Simulation summary

compound  space group  case  functional  remark  result
Rh₅Al  -  (101) surface slab, film thickness ~11 Å, {331}-oriented with respect to the parent cubic axes, Cu in place of the outermost Rh  HSEsol  -  calculated band gap 0.00 eV
Al7As5Sb2  R3m  neutral As vacancy (site 3 of 5), 42-atom cell, from the pure elements  vdW-DF2  doubtful: it includes the strain energy of another functional's geometry  defect formation energy 3.52 eV
AgCu₂VSe₄  P4̄2m, No. 111  neutral Ag-on-vanadium antisite defect (Ag_V), 32-atom supercell, referenced to the pure elements  MS1  doubtful: it includes the strain energy of another functional's geometry  defect formation energy 4.72 eV
NbTeS  Cm, No. 8  -  rVV10  -  lattice constant a 6.077 Å; lattice constant b 3.519 Å; lattice constant c 13.23 Å; density 5.999 g/cm³; mean distance to the nearest neighbour 2.678 Å; mean distance from Te to its 3 nearest neighbours 2.822 Å